Simulation summary

YScSi2O7 (C2/m, #12), C2-ordered, unlike-pair fraction 67% by DFT (PBEsol) -> relative energy vs. the C2 ordering with 100% heteroatomic pairs 0.642 meV per atom
MgZnAs2O7 (C2/m, #12), C2-ordered, unlike-pair fraction 67% by DFT (PBEsol) (remark: doubtful: the cells may differ in a second way, such as a distortion that only some of them made, so their differences needn't come from the stated change) -> relative energy vs. the C2 ordering with 100% heteroatomic pairs -1.507 meV per atom
SeS (selenium monosulfide) (C2, #5), C2-ordered, unlike-pair fraction 33% by PBEsol+D3 -> relative energy vs. the C2 ordering with 100% heteroatomic pairs -22.82 meV per atom